Simulation summary

Crystal, Space group, Functional, Enthalpy of formation [eV per atom], experimental value
BaNiAlSi2, R-3m, r2SCAN meta-GGA, -0.46, -
P4S3, R3m, r2SCAN+rVV10, -0.15, "P4S3 (Pnma): formation enthalpy = -224.2 kJ/mol, or -0.332 eV/atom (298 K)"
rhombohedral Ti4Nb2Mn6In, R-3m, r2SCAN meta-GGA, -0.06, -
monoclinic ZnAl2B2ON4, P21, r2SCAN meta-GGA, -1.52, -
orthorhombic Te2SO3, Pmn21, r2SCAN+rVV10, -0.73, -
tetragonal VCu2Zn, P4/mmm, r2SCAN meta-GGA, -0.05, -
monoclinic NiSnSb2S6, C2/m, r2SCAN+rVV10, -0.39, -
monoclinic CsCe(BO3)(CO3), Cc, r2SCAN+rVV10, -2.56, -
LuVSi, P-62m, r2SCAN meta-GGA, -0.61, -
triclinic SiN2O7, P-1, r2SCAN+rVV10, -1.04, -
rhombohedral ScIn3S6, R3, r2SCAN+rVV10, -1.10, -
MgFe4Al2Si, P4/mmm, r2SCAN meta-GGA, -0.12, -
rhombohedral CrMnAsF, R-3m, r2SCAN+rVV10, -1.09, -
tetragonal MnCo3Ga4, P4/mmm, r2SCAN meta-GGA, -0.18, -
triclinic AuCr2SbO4, P1, r2SCAN+U+rVV10, -1.57, -
monoclinic CaSi2Sb, P21/m, r2SCAN meta-GGA, -0.48, -